DFT results

rutile SnO<sub>2</sub> [P4<sub>2</sub>/mnm, tetragonal], point defect Cr<sub>i</sub> by r2SCAN (remark: this charge state isn't settled) → closest chromium–oxygen distance, charge state +4 1.88 Å, closest chromium–oxygen distance, charge state +3 1.90 Å
V_O with NH added, near the amorphous Al<sub>2</sub>O<sub>3</sub>/amorphous InGaZn<sub>4</sub>O<sub>7</sub> interface, at a depth of 0.1 Å in amorphous Al<sub>2</sub>O<sub>3</sub> from interface 1 by HSE06 (remark: one site in one model; a nearby site is lower; a lower state of another sort isn't counted; a lower structure may be missing; includes a wider rearrangement of the stack; not checked against measurements) → reaction energy for passivation with N<sub>2</sub> and H<sub>2</sub> molecules as sources and sinks of atoms (negative if exothermic), E<sub>F</sub> at mid-gap of amorphous InGaZn<sub>4</sub>O<sub>7</sub> 0.66 eV, passivation reaction energy using NH<sub>3</sub> as the source and giving off H<sub>2</sub> (negative for exothermic), with E<sub>F</sub> at mid-gap of amorphous InGaZn<sub>4</sub>O<sub>7</sub> 1.77 eV
rearranged form of α-cristobalite SiO2(101) with NH2, after replacing 4.9 NH2 per nm² by Cl, surface unit cell of 1.63 nm² by r2SCAN+rVV10 (remark: the surface is metastable, as it has a lower form) → mean atoms-in-molecules (AIM) charge by Bader partitioning for added Cl with Si coordination number 1 -0.78 e, ⟨d(Cl–Si)⟩ for added Cl bonded to 1 Si 2.018 Å
reaction Cu(dmap)2* → Cu(dmap)* + dmap* on Al-terminated θ-CuAl2(001) precovered with 15.9 Al per nm², 1.83 nm² cell, dmap: 1-dimethylamino-2-propoxide by rev-vdW-DF2 (remark: this method missed its lab check on clean surfaces' barriers; the surface itself rearranges) → transition-state energy referenced to the vapour-phase reactant -4.28 eV, ΔE<sub>TS</sub> relative to the clean surface (gas-phase reference for both) 0.25 eV
gas-phase EI fragmentation CoBr(CO) + e⁻ → [Co(CO)]⁺ + Br + 2e⁻ by r2SCAN-D4//ωB97X-D3(BJ) (remark: not checked against measurements) → 0 K thermochemical threshold energy 11.41 eV
amorphous InGaZnO4, O atom (bonded to 3 In and 1 Zn; 2.59 Å from the defect) at an O vacancy holding one H (charge -1; as H on metal; the missing O was bonded to 2 In and 2 Zn; nearest metals Zn at 1.6 Å, Zn at 2.2 Å, In at 2.3 Å, In at 2.6 Å and Zn at 3.1 Å) by HSE06 on r2SCAN geometries (remark: such values missed their lab check; a learned potential made the glass; it may ionize in a larger cell; metals trap two of the electrons, and in HSE06 such forms are almost never as stable as charge +1; includes a lasting rearrangement of the glass; the sign means little, as η is near 1) → electric quadrupole coupling constant C_Q of the O-17 nucleus 3.37 MHz
SiH<sub>2</sub>Cl* dissociation to SiH<sub>2</sub>* + Cl* at the (110) surface of molybdenum by RPBE//rev-vdW-DF2 (remark: the saddle is mainly another motion than the bond's breaking) → energy barrier for the surface reaction from the adsorbed initial state 0.49 eV
Ru [P6<sub>3</sub>/mmc, hexagonal], [1-210]-oriented step edge, as found on vicinal surfaces inclined toward (10-10), on the (10-11) face, one-layer step derived from non-reconstructed vicinal (20-21), 8.5 Å terraces capped by a narrowly spaced plane pair, energetically preferred edge termination at the PBEsol level, its lowest-coordination site being Ru with 8 nearest neighbors by LDA on rescaled PBEsol geometries (remark: such dipoles came out smaller than the few measured ones) → electric dipole moment of one repeat length of step (positive for work function change ΔΦ < 0) 0.056 D